{"compound": "amorphous InGaO_x (In/Ga = 1/5)", "system": "Ga atom (bonded to 4 O at 1.83 to 1.89 Å) (the 3rd highest in coupling of 3 such), pristine structure from quench run 1", "method": "r2SCAN meta-GGA", "remark": "such values missed their lab check; a learned potential made the glass", "NQCC C_Q for Ga-71 [MHz]": -12.7, "quadrupolar asymmetry": 0.56}
{"compound": "a-InGaZnO4 obtained at a quenching rate of 270 K ps⁻¹", "system": "Ga atom (bonded to 5 O; 3.61 Å from the defect) at interstitial H (charge -1; as a hydroxyl; nearest metals Ga at 2.2 Å, In at 2.6 Å, In at 2.6 Å, Zn at 2.9 Å and In at 3.4 Å)", "method": "LAK on r2SCAN geometries", "remark": "such values missed their lab check; a learned potential made the glass; it may ionize in a larger cell; metals trap two of the electrons, and in HSE06 such forms are almost never as stable as charge +1", "NQCC C_Q for Ga-71 [MHz]": 12.2}
{"compound": "a-In–Ga–Zn–O with cation ratio In:Ga:Zn = 5:1:6", "system": "Ga atom (with a share of the trapped electrons; neighbours O at 1.92, 1.93 and 1.94 Å; nearest metal Zn at 2.46 Å; 1.74 Å from the defect) at an O vacancy (charge 0; the missing O was bonded to 1 In, 1 Ga and 1 Zn; nearest metals Zn at 1.5 Å, Ga at 1.7 Å, In at 2.7 Å, Zn at 3.2 Å and Zn at 3.4 Å)", "method": "r2SCAN meta-GGA", "remark": "such values missed their lab check; a learned potential made the glass; it may ionize in a larger cell", "NQCC C_Q for Ga-71 [MHz]": -15.6, "quadrupolar asymmetry": 0.82}
{"compound": "a-In–Ga–Zn–O with cation ratio In:Ga:Zn = 2:1:1", "system": "Ga atom (bonded to 4 O; 3.90 Å from the defect) at an O vacancy (charge +2; the missing O was bonded to 3 In and 1 Zn; nearest metals In at 2.1 Å, In at 2.4 Å, Zn at 2.5 Å, In at 2.8 Å and Zn at 3.1 Å)", "method": "HSE06 on r2SCAN geometries", "remark": "such values missed their lab check; a learned potential made the glass; includes a lasting rearrangement of the glass", "NQCC C_Q for Ga-71 [MHz]": 15.4}
{"compound": "a-In–Ga–Zn–O with cation ratio In:Ga:Zn = 2:2:1", "system": "Ga atom (bonded to 5 O at 1.88 to 1.98 Å), pristine structure from quench run 3", "method": "r2SCAN meta-GGA", "remark": "such values missed their lab check; a learned potential made the glass", "NQCC C_Q for Ga-71 [MHz]": -8.2, "quadrupolar asymmetry": 0.76}
{"compound": "a-In–Ga–Zn–O with cation ratio In:Ga:Zn = 1:1:2", "system": "Ga atom (bonded to 5 O at 1.93 to 2.00 Å), pristine structure from quench run 1", "method": "r2SCAN meta-GGA", "remark": "such values missed their lab check; a learned potential made the glass", "NQCC C_Q for Ga-71 [MHz]": 18.0, "quadrupolar asymmetry": 0.53}
{"compound": "amorphous InGaO_x (In/Ga = 3/1)", "system": "Ga atom (bonded to 4 O; 3.47 Å from the defect) at an O vacancy (charge 0; the missing O was bonded to 3 In and 1 Ga; nearest metals Ga at 1.5 Å, In at 1.8 Å, In at 2.4 Å, In at 3.3 Å and Ga at 3.3 Å)", "method": "LAK on r2SCAN geometries", "remark": "such values missed their lab check; a learned potential made the glass", "NQCC C_Q for Ga-71 [MHz]": 20.7}
{"compound": "amorphous In-Ga-Zn oxide (In:Ga:Zn = 1:3:2)", "system": "Ga atom (bonded to 5 O at 1.83 to 2.06 Å), defect-free, quenched sample 5", "method": "HSE06 on r2SCAN geometries", "remark": "such values missed their lab check; a learned potential made the glass; the sign means little, as η is near 1", "NQCC C_Q for Ga-71 [MHz]": 9.4}
{"compound": "a-In–Ga–Zn–O with cation ratio In:Ga:Zn = 4:1:1", "system": "Ga atom (bonded to 5 O; 3.94 Å from the defect) at an O vacancy (charge 0; the missing O was bonded to 2 In and 2 Ga; nearest metals Ga at 1.5 Å, Ga at 1.7 Å, In at 2.3 Å, In at 2.4 Å and Ga at 3.4 Å)", "method": "LAK on r2SCAN geometries", "remark": "such values missed their lab check; a learned potential made the glass; the structure isn't a minimum in HSE06", "NQCC C_Q for Ga-71 [MHz]": 17.3}
{"compound": "amorphous GaZnO_x (Ga/Zn = 5/1)", "system": "Ga atom (bonded to 4 O; to 5 O without the defect; 2.41 Å from the defect) at an O vacancy holding one H (charge +1; as H on metal; the missing O was bonded to 2 Ga and 2 Zn; nearest metals Ga at 1.9 Å, Zn at 2.0 Å, Zn at 2.3 Å, Ga at 2.4 Å and Ga at 3.2 Å)", "method": "LAK on r2SCAN geometries", "remark": "such values missed their lab check; a learned potential made the glass", "NQCC C_Q for Ga-71 [MHz]": 27.0}
{"compound": "amorphous In-Ga-Zn oxide (In:Ga:Zn = 4:2:3)", "system": "Ga atom (bonded to 4 O; 3.57 Å from the defect) at an O vacancy (charge +2; the missing O was bonded to 1 Ga and 2 Zn; nearest metals Zn at 2.0 Å, Ga at 2.1 Å, Zn at 2.3 Å, In at 3.5 Å and Ga at 3.6 Å)", "method": "LAK on r2SCAN geometries", "remark": "such values missed their lab check; a learned potential made the glass", "NQCC C_Q for Ga-71 [MHz]": 19.2}
{"compound": "amorphous InGaO_x (In/Ga = 1/1)", "system": "Ga atom (bonded to 5 O at 1.84 to 2.14 Å), pristine structure from quench run 4", "method": "LAK on r2SCAN geometries", "remark": "such values missed their lab check; a learned potential made the glass", "NQCC C_Q for Ga-71 [MHz]": -13.1}